Calculated properties

1. clean Au(111) single-crystal surface, ordered monolayer of the carboxylic acid C12H24O3 (R-COOH → RCOO* + ½ H2, R = 11-hydroxyundecyl), surface density 4.58 molecules per nm², 1 in each cell: rev-vdW-DF2 (remark: this kind of calculation missed its lab check; without the herringbone reconstruction) ML thickness (top atom of uncoated substrate to top atom of film, leaving out H) 14.6 Å
2. clean Si₀.₅Ge₀.₅(100)-p(2×2) with buckled dimers, surface Ge atom (bonded to 2 Si and Ge, and to Si of the adsorbate; 0.5 Å below the adsorbate-free surface's top heavy atom) beside reacted Si2Cl6 (split into Cl5Si2 (on Ge) and Cl (on Si)), θ = 0.82 nm⁻²: PBEsol ΔSCF on r2SCAN+rVV10 geometries (remark: its lab check passed, but had no case like this; one random arrangement of the alloy; a 3p hole stands in for the 3d one; other products may be lower) EB(Ge 3d5/2) (adsorbate-free surface E_vac = 0, calibrated to one experimental line) 34.16 eV, XPS chemical shift of Ge 3d5/2 from the substrate component 0.23 eV
3. gaseous SnCl3(dmae), name: trichloro(2-dimethylaminoethoxo)tin: binary-encounter-Bethe (BEB) theory on Hartree-Fock orbitals with an ωB97M-V threshold (remark: not checked against measurements) total ionisation cross section σ_ion for 12 eV electrons 0.252 Å²
4. 2H-WS2 (P63/mmc), C on S's site next to N on S's site, 2H polytype, at the measured lattice, charge -1, C3v symmetry, atom: the defect's C, with 1 N and 3 W as neighbours: r2SCAN meta-GGA single-atom spring constant k_max along the stiffest direction with all other atoms clamped 24.4 eV/Å², on-site IFC (intermediate axis, other atoms fixed) 24.1 eV/Å², lowest eigenvalue of the single-atom Hessian (all other atoms frozen) 14.3 eV/Å²
5. AlClF2 adsorbed on Al/Ru-terminated RuAl(110): detailed balance with unit sticking on rev-vdW-DF2 (remark: this method missed its lab check on binding energies; some starts fell apart, so it may be short-lived) log10 of the rate constant for desorption in s⁻¹ at 200 °C -3.9, log10 of the rate constant for desorption in s⁻¹ at 300 °C -0.3, log10 of the rate constant for desorption in s⁻¹ at 400 °C 2.1
6. NbC (Fm-3m), F trapped at a vacancy of C: RPBE on rescaled r2SCAN geometries (remark: not checked against measurements) log10 of the vacancy concentration per host atom required to trap 50% of the F at 100 °C -50.2, log10 of the vacancy concentration per host atom required to trap 50% of the F at 400 °C -27.5, log10 of the vacancy concentration per host atom required to trap 50% of the F at 800 °C -16.9
7. H-terminated Si(100)-(2×1) (one H per dimer atom), band of the N-C stretch of CH3 bonded to N (one mode per cell) at the reacting site after the step Si-H* + Hf(NEtMe)4 → Si-NEtMe* + HfH(NEtMe)3, A_cell = 1.2 nm²: GGA-PBEsol (remark: not checked against measurements; the product may have lower forms; rough, from few k-points) total in-plane IR intensity per cell (both components added) 63 km/mol
8. Ta₂N (tantalum nitride) (P3̄1m), C at an interstitial site (Cᵢ), C on the N site with the host atom pushed off it, p(CH₄) = p(H₂) = 1 bar, assuming no compound formation: PBEsol on rescaled r2SCAN geometries (remark: not checked against measurements; the lowest interstitial has a host atom off its site, which may take a high barrier to reach; in the undisturbed crystal it would dissolve less, bind to vacancies more strongly and perhaps move faster) log10 of the carbon solubility (atoms per host atom) at 100 °C -3.0
9. Si2Cl6 adsorbed on Si-terminated PtSi(011) (axes b < a < c) precovered with 3.8 PF3 per nm², lateral cell area: 1.58 nm²: rev-vdW-DF2 (remark: this method missed its lab check on clean surfaces; the layer has a lower arrangement that the search missed) Ead (negative = bound) -0.46 eV, ΔE_ads relative to the clean surface (positive = weaker adsorption) 0.04 eV
10. amorphous Al2O3 with 7.2 OH per nm², C atom (in C11H24N3Zr; bonded to 3 H and N; one of 6 alike) of reacted ZrCp(NMe2)3 (turned into C11H24N3Zr (with H from the slab, on O)), coverage 0.45 per nm²: r2SCAN ΔSCF on r2SCAN+rVV10 geometries (remark: its lab check passed, but had no case like this; one small patch, and a learned potential made the glass; the surface is metastable, as it has a lower form; other products may be lower) EB(C 1s) (adsorbate-free surface E_vac = 0, calibrated to one experimental line) 290.82 eV
11. amorphous In-Ga-Zn-O (In:Ga:Zn = 1:3:2), Ga atom (bonded to 5 O; 2.79 Å from the defect) at interstitial H (charge -1; as a hydroxyl; nearest metals Ga at 2.4 Å, Ga at 2.7 Å, Ga at 2.7 Å, In at 2.7 Å and In at 2.8 Å): LAK on r2SCAN geometries (remark: such values missed their lab check; a learned potential made the glass; metals trap two of the electrons, and in HSE06 such forms are almost never as stable as charge +1) nuclear quadrupole coupling constant C_Q of ⁷¹Ga 15.5 MHz
12. 4H-SiC (P63mc), Cl on C's site next to Si on C's site, 4H polytype, charge +1, on the C site with 4 Si at 1.88 to 1.90 Å and the C site with 4 Si at 1.89 Å, atom: Cl with 4 Si at 2.23 to 2.65 Å, part of the defect: HSE06 ΔSCF on r2SCAN geometries (remark: such values missed their lab check, which had only other elements) Cl 2p BE shift referenced to the chlorine-on-carbon defect with charge +3 -1.20 eV
13. hydroxylated monoclinic HfO₂ (1̄11) facet with 2.3 terminal OH and 2.3 μ-OH groups per nm², F atom (bonded to Ti, and to Hf of the surface; one of 2 alike) of intact adsorbed TiF4, θ = 0.76 nm⁻²: PBEsol ΔSCF on r2SCAN+rVV10 geometries (remark: its lab check passed, but had no case like this) EB(F 1s) (adsorbate-free surface E_vac = 0, calibrated to one experimental line) 690.39 eV
14. reaction Cu(P(CH3)3)(Cp)* → Cu(Cp)* + P(CH3)3* on Al-terminated θ-CuAl2(001) precovered with 3.3 (Cp) per nm², lateral cell area: 1.83 nm²: r2SCAN+rVV10//rev-vdW-DF2 (remark: the same calculation in rev-vdW-DF2 missed its lab check on clean surfaces' barriers; the barrier may be far too high, as the path may not begin at the reactant's lowest pose; the layer rearranges into a higher form than its reference, and a lower one may exist; the search may have missed a lower arrangement of the layer) barrier height from the adsorbed reactant to the transition state 1.33 eV, apparent activation energy relative to the gas-phase reactant 0.62 eV
15. GaS (gallium sulfide) (P6₃/mmc), β-GaS type, [0001] tension, other stress components relaxed: r2SCAN+rVV10 lateral strain in the [21̄1̄0] direction at 1% elongation -0.1 %, lateral strain in the [21̄1̄0] direction at 1.75% elongation -0.1 %, lateral strain in the [21̄1̄0] direction at 2.5% elongation -0.1 %, lateral strain in the [21̄1̄0] direction at 3.8% elongation -0.2 %
16. hydrogen interstitial defect in a-In-Zn-O, In/Zn = 5/1, in charge state -1, bonded as H–O(Zn)(In)2 with O–Zn 2.09 Å and O–In 2.19, 2.28 Å, next O 1.62 Å from H: r2SCAN meta-GGA (remark: a learned potential made the glass; this method's wavenumbers just missed their lab check) ν_O-H (harmonic) 2731 cm⁻¹, O–H bond length 1.016 Å, Bader charge of H 0.63 e
17. acid hydrolysis of the Si–O bond in the SiO₂ cluster model Si(OSiH₃)F₂-OSiH₃ by aqueous H₃O⁺, associative pathway, 2 additional explicit waters, etchant concentration 1 mol/L: ωB97M-V/SMD//B3LYP-D4 (remark: this method missed its lab check; probably too high, as the hydronium must stay beside the bond) electronic energy of the reactant complex relative to the isolated reactants -23.7 kJ/mol, electronic energy of the Si–O bond-forming first transition state with respect to the separated reactants 8.1 kJ/mol, electronic energy of the first intermediate (adduct) relative to the separated reactants -4.1 kJ/mol, electronic energy of the hydrogen-transfer transition state (TS2) referenced to the infinitely separated reactants 23.0 kJ/mol, electronic energy of the second intermediate (adduct) relative to the isolated reactants 14.5 kJ/mol, electronic energy of the adduct (third intermediate) referenced to the infinitely separated reactants 20.0 kJ/mol
18. Ge–Si oxidation by H₂O₂(aq) in SiGe modeled as the GeH₂(SiH₃)-SiH₃ cluster, +1 explicit H2O, [etchant] = 1 M, multi-step oxidation mechanism: LC-ωPBE-D3(BJ)/SMD//B3LYP-D4 (remark: this method missed its lab check) free energy of the pre-reaction complex with respect to the isolated reactants at 25 °C 26.5 kJ/mol, activation free energy from the separated reactants to the first transition state (Si–O bond formation) at 25 °C 148.7 kJ/mol, Gibbs free energy of the intermediate (bond intact) relative to the separated reactants at 25 °C 143.3 kJ/mol, Gibbs energy of the second transition state relative to the separated reactants (Ge-O forms, Ge-Si breaks and O-O breaks, 25 °C) 151.7 kJ/mol, product-complex free energy at 25 °C, referenced to the free reactants -392.8 kJ/mol
19. the gas-phase reaction TiI(OMe)3 → Ti(OMe)3 + I: PBE0-D3(BJ) reaction entropy change at 298 K, 1 bar 150 J/(mol K)
20. aqueous conversion of [WO2(C4H3O5)(OH)]²⁻ (octahedral, singlet, ligand bound by 1 alcohol O and 2 carboxyl O) to [WO2(C4H3O5)(OH)(H2O)]²⁻ (octahedral, singlet, ligand bound by 1 alcohol O and 1 carboxyl O), balanced by liquid water; ligand, in any protonation state: L-malate: ωB97M-V/SMD//B3LYP-D4 with 12 explicit outer waters and a learned potential's vibrations (remark: not checked against measurements; unsure by about 10 kJ/mol) standard Gibbs free energy change at 25 °C 6.0 kJ/mol
21. uncovered (111) face of iridium, band of the C-C stretch of CH bonded to two C and Pt (the 2nd highest in wavenumber of 3 such; one mode per cell) at the reacting site after the step Pt(MeCp)Me3 → C9H15Pt* + H* (Pt(MeCp)Me3 dissociates at a C-H bond of the ring's methyl), A_cell = 1.0 nm²: r2SCAN+rVV10 (remark: the product may have lower forms) average length of the bonds undergoing the stretching vibration 1.424 Å, axial component of the bond's Cartesian interatomic force constant 28.4 eV/Å², relative contribution of the named vibration to the band 43 %
22. acid hydrolysis of the Ga–N bond in the GaN cluster model GaCl₂(H₂O)-NHGa(OH)₂(H₂O) by aqueous H₃O⁺, 3 extra explicit H2O, [etchant] = 1 M, hydrolysis pathway: ωB97M-V/C-PCM//B3LYP-D4 (remark: this method missed its lab check; the change with temperature is unreliable; the metal has fewer neighbors than in many solids, so may react far more easily than its film; the metal may hold too few waters; ωB97M-V's barriers on metals are below measured ones; forms with a further bridge, which can be much lower, were left out) log₁₀(k_TST/s⁻¹) per bond (80 °C, [etchant] = 1 M) 2.5, log₁₀(k_TST/s⁻¹) per bond (160 °C, [etchant] = 1 M) 3.2
23. NbB₂ (niobium boride) (P6/mmm), migration of the Cl interstitial, direction of minimum diffusivity, lying in the (001) plane: RPBE + harmonic transition-state theory on rescaled r2SCAN geometries and vibrations (remark: not checked against measurements; the real crystal is probably full of vacancies, unlike this ideal one; the small cell strains the interstitial, raising its energy; the small cell strains the saddle, raising its energy; most of the impurity would be trapped at vacancies, so a measured diffusivity would be lower) log₁₀ D (D in m²/s) at 100 °C -16.6, log₁₀ D (D in m²/s) at 400 °C -12.3, log₁₀ D (D in m²/s) at 800 °C -10.3, activation energy for diffusion from the Arrhenius slope at 400 °C 0.71 eV, log10 of the diffusion pre-exponential factor D0 (m²/s) at 400 °C -6.9
24. the gas-phase ligand exchange SiBr3CH3 + Al(CH3)3 → SiBr2(CH3)2 + Al(CH3)2Br: ωB97M-V//ωB97X-D3(BJ) (remark: not checked against measurements) enthalpy of reaction at 298 K -96.3 kJ/mol, ΔGr at 1 bar and 100 °C -98.6 kJ/mol, ΔGr at 1 bar and 200 °C -99.6 kJ/mol, ΔGr at 1 bar and 300 °C -100.8 kJ/mol, ΔGr at 1 bar and 400 °C -101.9 kJ/mol
25. zinc-blende InP, Ru on the In site (Ru_In), most favourable atomic arrangement for each defect charge: r2SCAN meta-GGA (remark: the spin is unsure) lowest principal value of the defect elastic dipole, q = -1, Fermi energy at the valence-band maximum (expansion positive) -10.5 eV, median eigenvalue of Pij for q = -1 and EF = Ev (positive = lattice expansion) -4.8 eV, most positive principal value of the elastic dipole tensor for charge state -1, Fermi level pinned at the VBM (positive for an expansive defect) -4.8 eV
26. the reaction Al(CH3)3* → Al(CH3)2* + CH3* on Mo(110) precovered with 8.0 Cl per nm², 1.12 nm² cell: r2SCAN+rVV10//rev-vdW-DF2 (remark: the same calculation in rev-vdW-DF2 missed its lab check on clean surfaces' barriers; the saddle has no imaginary mode on a rigid slab; the layer rearranges into a higher form than its reference, and a lower one may exist) barrier height from the adsorbed reactant to the transition state 0.85 eV, apparent activation energy relative to the gas-phase reactant 0.29 eV
27. single Pd adatom at a close-packed step on Pd(100): transition-state theory on PBEsol (remark: the same calculation in r2SCAN+rVV10 missed its lab check on barriers) ledge-diffusion hop rate per path along the step bottom at 25 °C 6900 s⁻¹, ledge-diffusion hop rate per path along the step bottom at 100 °C 390000 s⁻¹, ledge-diffusion hop rate per path along the step bottom at 250 °C 3.8e+07 s⁻¹, ledge-diffusion hop rate per path along the step bottom at 400 °C 4.9e+08 s⁻¹
28. 6-layer stack of BN in Ab Bc Ca Bc Ca Ab stacking, bottom-up stacking notation, uppercase anions: rev-vdW-DF2 (remark: not checked against measurements; this method probably binds layers somewhat too strongly) interlayer binding energy per unit area per interface 21.42 meV/Å²
29. amorphous In-Ga-Zn oxide (In:Ga:Zn = 3:1:2), O atom (bonded to 1 In, 1 Ga and 1 Zn; 2.89 Å from the defect) at an O vacancy holding one H (charge +1; as H on metal; the missing O was bonded to 3 In and 1 Ga; nearest metals Ga at 1.9 Å, In at 2.2 Å, In at 2.3 Å, In at 2.7 Å and Zn at 3.0 Å): LAK on r2SCAN geometries (remark: such values missed their lab check; a learned potential made the glass) C_Q (e²qQ/h) of ¹⁷O 5.53 MHz
30. gaseous SnH3(OMe), name: trihydrido(methoxo)tin: binary-encounter-Bethe (BEB) theory on G0W0 levels//ωB97X-D3(BJ) (remark: not checked against measurements) electron-impact ionization rate constant (Maxwellian EEDF, Te = 2 eV) 2.1e-16 m³/s, electron-impact ionization rate constant (Maxwellian EEDF, Te = 3 eV) 1.9e-15 m³/s, electron-impact ionization rate constant (Maxwellian EEDF, Te = 5 eV) 1.3e-14 m³/s, electron-impact ionization rate constant (Maxwellian EEDF, Te = 10 eV) 7.1e-14 m³/s
31. surface-bound CH₃C(CH₃)NCCH₃ on aluminum-terminated Ni₂Al₃(101̄1): optB88-vdW//rev-vdW-DF2 (remark: the same calculation in rev-vdW-DF2 missed its lab check) formation energy taking CH₄(g), NH₃(g) and H₂(g) as reference states 3.39 eV
32. nitrided SiO₂/4H-SiC(112̄0), N atom (bonded to 1 H at 1.03 Å and 3 Si at 1.84 to 1.87 Å; bonded to the added H; 1.1 Å into the 4H-SiC from the interface) at interstitial H (charge +1; 1.9 Å into the 4H-SiC from the interface) in a stack: HSE06 ΔSCF (remark: atoms' shifts narrowly missed their lab check; one small model of the interface) N 1s BE (vs. 4H-SiC VBM, calibrated to one measured line) 398.40 eV